DFT results

DFT-r2SCAN predicts that Sc$_{2}$RhGa in P4/mmm has a nearest neighbours (Sc–Rh) of 2.80 Å and a nearest neighbours (Sc–Ga) of 2.89 Å.
r²SCAN+rVV10 predicts that CsCuHfTe2S in Cmcm has a nearest neighbours (Cu–S) of 2.33 Å, a nearest neighbours (Cu–Te) of 2.57 Å, a nearest neighbours (Hf–S) of 2.65 Å and a nearest neighbours (Cs–Te) of 3.56 Å.
r²SCAN+rVV10 gives ZrSnSe$_{4}$ in Imm2 a nearest neighbours (Se–Se) of 2.36 Å, a nearest neighbours (Sn–Se) of 2.70 Å and a nearest neighbours (Zr–Se) of 2.72 Å.
DFT-r2SCAN gives ThCo$_{2}$SiC in Cmcm a nearest neighbours (Co–C) of 1.81 Å, a nearest neighbours (Co–Si) of 2.40 Å and a nearest neighbours (Th–C) of 2.64 Å.
DFT-r2SCAN gives Ta$_{4}$W$_{3}$Rh in Pmmm a nearest neighbours (Ta–W) of 2.74 Å and a nearest neighbours (Ta–Rh) of 2.78 Å.
DFT-r2SCAN predicts that scheelite-type EuWO$_{4}$ has a nearest neighbours (W–O) of 1.80 Å and a nearest neighbours (Eu–O) of 2.54 Å.
r²SCAN+rVV10 gives Ca3Y3AgTe8 in R-3m a nearest neighbours (Y–Te) of 3.06 Å, a nearest neighbours (Ag–Te) of 3.11 Å and a nearest neighbours (Ca–Te) of 3.13 Å.
DFT-r2SCAN predicts that Y$_{2}$ScZr$_{3}$N$_{6}$ in C2/m has a nearest neighbours (Zr–N) of 2.26 Å, a nearest neighbours (Sc–N) of 2.33 Å and a nearest neighbours (Y–N) of 2.39 Å.